DFT results

rev-vdW-DF2 gives Hf(HCl)NCl(ads) → HfNCl(ads) + HCl(ads) on mixed-terminated (Hf/N) HfN(100) (remark: freeing the products takes more than this barrier; a reactant or product has no intact minimum) a Hf-Cl distance in the transition state (breaking bond) of 3.49 Å, a magnitude of the transition state's imaginary frequency (rigid slab) of 36 cm-1, a net Bader charge on the adsorbate in the transition state of -0.89 e and a zero-point correction to the forward barrier of -0.02 eV.